At the DFT (PBEsol) level, Ti2RhAl3 (P3m1) shows a volume of 15.6 A^3/atom. According to DFT (PBEsol), BaYAuTe3 (P21/m) has a volume of 31.7 A^3/atom. According to DFT-LDA, In4As3Sb (Pmm2) has a volume of 29.1 A^3/atom. According to rSCAN, Ca2SSe (R-3m) has a volume of 24.5 A^3/atom.